First-principles data

PW91 run on SiSn [P-6m2], +0.75% biaxial strain in the (0001) plane finished: calculated energy band gap = 0.0 eV
GGA-PBEsol run on CdZnS2 [P-4m2, no. 115], at 2 GPa (remark: without LO-TO splitting) finished: ω_max(Γ) = 318 1/cm
GGA-PBEsol run on InAl3Sb4 [P-43m, no. 215] finished: G_VRH = 26.29 GPa, Hill-averaged Young's modulus = 67.27 GPa, elastic stiffness coefficient c11 = 74.99 GPa, elastic stiffness coefficient c12 = 38.80 GPa, elastic stiffness coefficient c44 = 33.76 GPa
r²SCAN run on galena (PbS) [Fm-3m, no. 225], +3% biaxial strain in the (001) plane finished: calculated minimum vertical band gap = 0.838 eV [experiment: unstrained PbS (rocksalt, Fm-3m): smallest direct gap 0.41 eV (300 K, direct)]
DFT-LDA run on B11 TiAg [P4/nmm, no. 129] finished: density of states N(E) averaged over approximately E_F ± 0.2 eV = 0.484 states/eV per atom, average Fermi velocity = 3.730 10⁵ m/s
r²SCAN run on ZrHf3N4 [Pm-3m, no. 221] finished: incompressibility = 278 GPa
optB88-vdW run on GaAlN2 [P4/mmm], -3% uniaxial strain along [001] finished: energy relative to the unstrained structure = 7.349 meV/atom, σ_uniaxial (tensile > 0) = -8.877 GPa
DFT-LDA run on auricupride (AuCu3), at 8 GPa finished: density of states N(E) averaged over approximately E_F ± 0.2 eV = 0.258 states/eV per atom